Calculated properties

monoclinic Al4B4N7P (space group #6)
functional: DFT-HSE06
remark: doubtful: it includes the strain energy of another functional's geometry
energy of formation: -0.8 eV/atom

tetragonal Au4Ca5Ge (space group #123)
functional: DFT-PBEsol
energy of formation: -0.7 eV/atom

monoclinic TaSc2BC (space group #5)
functional: MS-B86bl
remark: doubtful: it includes the strain energy of another functional's geometry
energy of formation: -0.4 eV/atom

rhombohedral GaRhCaSr (space group #160)
functional: PET-OMAD-S (machine-learned potential)
energy of formation: -0.5 eV/atom

trigonal Al3B3N3Sb2P (space group #157)
functional: MACE-MPA-0 (machine-learned potential)
energy of formation: -0.4 eV/atom

rhombohedral AuSr2N (space group #166)
functional: DFT-PBEsol
energy of formation: -0.6 eV/atom

tetragonal PdNiRh8Ti6 (space group #139)
functional: OFR2
remark: doubtful: it includes the strain energy of another functional's geometry
energy of formation: -0.7 eV/atom

orthorhombic ZrSbSe (space group #71)
functional: DFT (LDA)
remark: doubtful: it includes the strain energy of another functional's geometry
energy of formation: -1.0 eV/atom

tetragonal ScGeSe (space group #129)
functional: N12
remark: doubtful: it includes the strain energy of another functional's geometry
energy of formation: -1.0 eV/atom

monoclinic In4Au4CuCo3 (space group #10)
functional: DFT-r2SCAN
energy of formation: 0.0 eV/atom

orthorhombic InHg2AuS4 (space group #31)
functional: DFT-r2SCAN
energy of formation: -0.3 eV/atom

cubic GaCuLaCa (space group #216)
functional: PET-MAD-S 1.6 (machine-learned potential)
energy of formation: -0.3 eV/atom

orthorhombic AlNi6Ti5 (space group #71)
functional: PET-OMat-S (machine-learned potential)
energy of formation: -0.4 eV/atom

monoclinic BiSbSSeTe (space group #12)
functional: r²SCAN+D3(BJ)
energy of formation: -0.3 eV/atom

orthorhombic Zr3HfN2 (space group #38)
functional: DFT-r2SCAN
energy of formation: -1.4 eV/atom

tetragonal Al2CuNi3 (space group #123)
functional: DFT-r2SCAN
energy of formation: -0.5 eV/atom

orthorhombic Mn3P (space group #63)
functional: DFT-r2SCAN
remark: not the ground state
energy of formation: -0.3 eV/atom

trigonal K2RbCs3Sb2 (space group #156)
functional: DFT (LDA)
remark: doubtful: it includes the strain energy of another functional's geometry
energy of formation: -0.6 eV/atom

hexagonal CaHSBr (space group #186)
functional: DFT-r2SCAN
energy of formation: -1.6 eV/atom

tetragonal AuRbC2 (space group #123)
functional: DFT-HSE06
energy of formation: 0.2 eV/atom

BaSr3Pd4Te4 (space group C2)
functional: DFT-HSE06
energy of formation: -1.4 eV/atom

monoclinic Nb3CN2 (space group #4)
functional: DFT-PBEsol
remark: doubtful: it relaxed to a cell whose proportions differ from the given one's by over 8%
energy of formation: -1.1 eV/atom

cubic NiZn5Se8 (space group #216)
functional: PET-OMat-S (machine-learned potential)
energy of formation: -0.3 eV/atom

monoclinic NbFeSr2O6 (space group #14)
functional: DFT-PBEsol
remark: not the ground state
energy of formation: -2.6 eV/atom

CdHg4ZnS6 (space group Cm)
functional: r²SCAN+SOC
remark: doubtful: it includes the strain energy of another functional's geometry
energy of formation: -0.5 eV/atom

rhombohedral SnPb4S5 (space group #166)
functional: DFT-HSE06
remark: doubtful: it includes the strain energy of another functional's geometry
energy of formation: -0.5 eV/atom

rhombohedral ScGeBiTe4 (space group #160)
functional: DFT (LDA)
energy of formation: -0.5 eV/atom

rhombohedral Bi2Se3 (space group #167)
functional: DFT-r2SCAN
energy of formation: -0.4 eV/atom
observed: Bi2Se3 (R-3m): formation enthalpy -140.2 kJ/mol

orthorhombic Pd4InSb3 (space group #44)
functional: rMS-RPBEl
remark: doubtful: it includes the strain energy of another functional's geometry
energy of formation: -0.5 eV/atom

trigonal AlSiS3 (space group #162)
functional: SevenNet-l3i5 (machine-learned potential)
energy of formation: -0.8 eV/atom

hexagonal Al3MnY3Ge2 (space group #189)
functional: DFT-PBEsol
energy of formation: -0.7 eV/atom

tetragonal MnGe4Se5 (space group #79)
functional: DFT-PBEsol
energy of formation: -0.2 eV/atom